Computed values

With r2SCAN, we obtain for BaSr₃Ag₄In₄ (Pm, No. 6) a density of states N(E) averaged over approximately EF ± 0.4 eV of 0.547 states/eV per atom. Calculations on LaNiPdAs2 (F222) with r2SCAN+rVV10 yield a density of states N(E) averaged over approximately EF ± 0.4 eV of 0.417 states/eV per atom and an E_mix (ref. LaNi₂As₂ and LaPd₂As₂, both I4/mmm) of 47.12 meV/atom. With r2SCAN, we obtain for Ba₂Br₅ (Ibam, No. 72) a density of states N(E) averaged over approximately EF ± 0.4 eV of 0.195 states/eV per atom. Calculations on Na₄Ni₃Pd₃ (Cm, No. 8) with PBEsol yield a density of states N(E) averaged over approximately EF ± 0.4 eV of 1.080 states/eV per atom, a DOS spin polarization near EF of -43.30 %, a GH of 23.13 GPa, a Hill-averaged Young's modulus of 61.08 GPa, a maximum zone-centre vibrational frequency of the computational cell of 302.1 cm⁻¹ and a highest spin moment of any atom of 0.564 μB. With WC, we obtain for CaCdGe (P4/nmm, No. 129) a density of states N(E) averaged over approximately EF ± 0.4 eV of 0.256 states/eV per atom. Calculations on YCuAg₃Zn₂ (Fmm2, No. 42) with r2SCAN yield a density of states N(E) averaged over approximately EF ± 0.4 eV of 0.414 states/eV per atom, a maximum zone-centre vibrational frequency of the computational cell of 218.1 cm⁻¹ and an E_mix (ref. YCu₄Zn₂ and YAg₄Zn₂, both I4/mmm) of 17.39 meV/atom. Calculations on Hf₃ZrS₅Te₃ (P3m1, No. 156) with BEEF-vdW yield a density of states N(E) averaged over approximately EF ± 0.4 eV of 0.287 states/eV per atom. With r2SCAN, we obtain for Ta5TiN6 (Imm2) a density of states N(E) averaged over approximately EF ± 0.4 eV of 0.126 states/eV per atom. With PBEsol, we obtain for Cr₄In (P1̄, No. 2) (remark: doubtful: it relaxed to a cell whose proportions differ from the given one's by over 8%) a density of states N(E) averaged over approximately EF ± 0.4 eV of 0.818 states/eV per atom and a maximum zone-centre vibrational frequency of the computational cell of 310.9 cm⁻¹. Calculations on Ca₆MgCd₃In₂ (I4mm, No. 107) with HSE03 yield a density of states N(E) averaged over approximately EF ± 0.4 eV of 0.517 states/eV per atom. With PBEsol+SOC, we obtain for Os₂AlInO₈ (P1̄, No. 2) a density of states N(E) averaged over approximately EF ± 0.4 eV of 0.495 states/eV per atom, a highest spin moment of any atom of 0.482 μB, a highest atom-resolved orbital moment mL in absolute value of 0.014 μB and an E_mix (ref. OsAlO₄ and OsInO₄, both P21/c) of 19.97 meV/atom. Calculations on Mo3PtSe8 (R-3) with HSE06 yield a density of states N(E) averaged over approximately EF ± 0.4 eV of 0.182 states/eV per atom, a DOS spin polarization near EF of -72.09 % and a highest spin moment of any atom of 1.709 μB. Calculations on Hf₃ScN (Cmcm, No. 63) with r2SCAN yield a density of states N(E) averaged over approximately EF ± 0.4 eV of 0.623 states/eV per atom and a maximum zone-centre vibrational frequency of the computational cell of 582.1 cm⁻¹. Calculations on Sc2ZrPdPt2 (C2/c) (+1% biaxial strain in the (001) plane) with r2SCAN yield a density of states N(E) averaged over approximately EF ± 0.4 eV of 0.484 states/eV per atom, a strain-induced change in total energy of 2.710 meV/atom and a mean in-plane normal stress in the tension-positive convention of 2.330 GPa. Calculations on SnPb₃Ge₄Si₄ (P1, No. 1) with PBEsol yield a density of states N(E) averaged over approximately EF ± 0.4 eV of 0.137 states/eV per atom, a GH of 30.57 GPa, a Hill-averaged Young's modulus of 77.54 GPa, a maximum zone-centre vibrational frequency of the computational cell of 407.9 cm⁻¹, an E_mix (ref. SnGeSi and PbGeSi, both C2/m) of 3.645 meV/atom and a ν (Hill average) of 0.268. Calculations on Y2C electride (R-3m) with HSE12s yield a density of states N(E) averaged over approximately EF ± 0.4 eV of 0.569 states/eV per atom. With rev-vdW-DF2, we obtain for Lu₂TaNbSe₈ (C2, No. 5) a density of states N(E) averaged over approximately EF ± 0.4 eV of 0.121 states/eV per atom. Calculations on YGe (P2₁/m, No. 11) with revTPSS yield a density of states N(E) averaged over approximately EF ± 0.4 eV of 0.506 states/eV per atom. With LDA, we obtain for hexagonal MgB₂ a density of states N(E) averaged over approximately EF ± 0.4 eV of 0.230 states/eV per atom. Calculations on Cs4In4PoTe3 (I4mm) with PBEsol yield a density of states N(E) averaged over approximately EF ± 0.4 eV of 0.266 states/eV per atom. Calculations on HfTi₂C₃ (P3̄m1, No. 164) (pressurized to 10 GPa) with AM05 yield a density of states N(E) averaged over approximately EF ± 0.4 eV of 0.129 states/eV per atom. Calculations on V₆C₃N₂ (C2/m, No. 12) with AM05 yield a density of states N(E) averaged over approximately EF ± 0.4 eV of 0.603 states/eV per atom. With HISS, we obtain for Pd5Pt3Si4 (I-42m) a density of states N(E) averaged over approximately EF ± 0.4 eV of 0.248 states/eV per atom and a maximum zone-centre vibrational frequency of the computational cell of 416.7 cm⁻¹. Calculations on La3FeRu2Co6 (C2/m) with HSE06 yield a density of states N(E) averaged over approximately EF ± 0.4 eV of 0.492 states/eV per atom, a DOS spin polarization near EF of -21.25 %, a highest spin moment of any atom of 3.139 μB and an E_mix (ref. LaRuCo₂ and LaFeCo₂, both R3̄m) of -4.708 meV/atom.